Calculated properties

Crystal & Symmetry & System & Functional & Result \\
\hline
rhombohedral tin telluride SnTe & R-3m & under biaxial strain of +1.5% in the (0001) plane, other dimensions fixed & rVV10 & E_strained − E_unstrained 3.986 meV atom⁻¹; average in-plane stress (σ_xx + σ_yy)/2 (tensile > 0) 1.179 GPa \\
monoclinic strontium hafnium lead oxide Sr4HfPbO8 & P2/m & under +6.75% shear between [001] and [010] & PET-MAD-S 1.6 (machine-learned potential) & E_strained − E_unstrained 13.69 meV atom⁻¹; shear stress τ 4.260 GPa \\
tetragonal GeS2 & P42/nmc & under +3.6% shear between [100] and [001] & PET-MAD-S 1.6+D3(BJ) (machine-learned potential) & E_strained − E_unstrained 0.903 meV atom⁻¹; shear stress τ 0.345 GPa \\
A-type Y2O3 & P-3m1 & +2.4% biaxial strain in the (0001) plane, other dimensions held & PET-MAD-S 1.6 (machine-learned potential) & E_strained − E_unstrained 18.51 meV atom⁻¹; average in-plane stress (σ_xx + σ_yy)/2 (tensile > 0) 8.613 GPa \\
InGaS3 & Cmc21 & +1.5% biaxial strain in the (010) plane, other dimensions held & PET-OMat-S+D3(BJ) (machine-learned potential) & E_strained − E_unstrained 4.311 meV atom⁻¹; average in-plane stress (σ_xx + σ_yy)/2 (tensile > 0) 1.997 GPa \\
rhombohedral lithium hafnium chloride Li2HfCl6 & R-3 & under uniaxial strain of -3% in the [11-20] direction & optB88-vdW & E_strained − E_unstrained 3.101 meV atom⁻¹; longitudinal stress in uniaxial tension (+) or compression (−) -1.541 GPa \\
trigonal MgZn3Se3Te & P3m1 & +1% (11-20) biaxial strain & DFT (r2SCAN) & E_strained − E_unstrained 1.575 meV atom⁻¹; average in-plane stress (σ_xx + σ_yy)/2 (tensile > 0) 1.003 GPa \\
rhombohedral LaAlO3 & R-3c & -1.5% biaxial strain in the (0001) plane & MACE-MPA-0 (machine-learned potential) & E_strained − E_unstrained 6.733 meV atom⁻¹; average in-plane stress (σ_xx + σ_yy)/2 (tensile > 0) -6.543 GPa \\